Simulation summary

the reaction Si3H8* → SiH3SiH2* + SiH3* on Ru/Si-terminated CsCl-type RuSi(110) precovered with 6.2 CO per nm² (0.97 nm² of surface per periodic cell) was studied in r²SCAN+rVV10//rev-vdW-DF2 (remark: the same calculation in rev-vdW-DF2 missed its lab check on clean surfaces' barriers; the barrier may be too high, as the path starts above the reactants' lowest state; the saddle has no imaginary mode on a rigid slab; the surface itself rearranges), where its E_a of the reverse step, with the products adsorbed apart as the reference equals 2.40 eV and its apparent activation barrier, referenced to the gas-phase reactant equals -0.36 eV.

Within r²SCAN+rVV10//rev-vdW-DF2, SiHCl3* → SiHCl2* + Cl* on the Si-terminated MnP-type RhSi(011) surface (b < a < c setting) with 12.6 Si nm⁻² preadsorbed (1.58 nm² of surface per periodic cell) (remark: the same calculation in rev-vdW-DF2 missed its lab check on clean surfaces' barriers; the surface itself rearranges; the search may have missed a lower arrangement of the layer; the saddle is mainly another motion than the bond's breaking) is found to have an E_a of the reverse step, with the products adsorbed apart as the reference of 1.34 eV.

the decomposition of adsorbed SiF4 to adsorbed SiF3 and adsorbed F on silicon-terminated Mo3Si(110) with 14.8 preadsorbed silicon atoms per square nanometer (1.35 nm² of surface per periodic cell) was studied in rev-vdW-DF2 (remark: this method missed its lab check on clean surfaces' barriers; the surface itself rearranges; the layer rearranges into a higher form than its reference, and a lower one may exist; an adsorbed state may be short-lived; the layer has a lower arrangement that the search missed), where its E_a of the reverse step, with the products adsorbed apart as the reference equals 1.52 eV.

Within RPBE//rev-vdW-DF2, the reaction Si2H6* → 2 SiH3* on Ni/Si-terminated NiSi(111) precovered with 1.9 acac per nm² (1.54 nm² cell, acac: acetylacetonate) (remark: the path may rise further; only an estimate, as no saddle converged) is found to have an E_a of the reverse step, with the products adsorbed apart as the reference of 1.80 eV and an apparent activation barrier, referenced to the gas-phase reactant of 1.16 eV.

Within rev-vdW-DF2, the reaction N2O* → N2* + O* on Mo(110) precovered with 2.3 (EtCp) per nm² (1.75 nm² cell) (remark: this method missed its lab check on clean surfaces' barriers) is found to have an E_a of the reverse step, with the products adsorbed apart as the reference of 2.80 eV and an apparent activation barrier, referenced to the gas-phase reactant of -3.12 eV.

the elementary step SiH3CH3* → SiH2CH3* + H* on the Si termination of TaSi2(10-12) at 7.9 nm⁻² Br precoverage (1.53 nm² of surface per periodic cell) was studied in RPBE//rev-vdW-DF2 (remark: the surface itself rearranges; the layer rearranges into a higher form than its reference, and a lower one may exist; the layer has a lower arrangement that the search missed; may include a further rebuilding of the surface; only an estimate, as no saddle converged), where its E_a of the reverse step, with the products adsorbed apart as the reference equals 0.93 eV.

the step H2* + Cl* → HCl* + H* on Al/Rh-terminated RhAl(110) at a pre-existing Cl coverage of 6.9 per nm² (1.01 nm² of surface per periodic cell) was studied in rev-vdW-DF2 (remark: this method missed its lab check on clean surfaces' barriers; an adsorbed state may be short-lived), where its E_a of the reverse step, with the products adsorbed apart as the reference equals 0.45 eV.

Within RPBE//rev-vdW-DF2, the reaction SiH3Cl* → SiH2Cl* + H* on Si-terminated CoSi2(111) precovered with 6.3 CH2CHCH2 per nm² (1.12 nm² cell) (remark: the surface itself rearranges; the layer rearranges into a higher form than its reference, and a lower one may exist; the barrier may be too high, as the path starts above the reactants' lowest state; the search may have missed a lower arrangement of the layer; a lower path may have been missed; DFT didn't follow the whole path) is found to have an E_a of the reverse step, with the products adsorbed apart as the reference of 1.56 eV.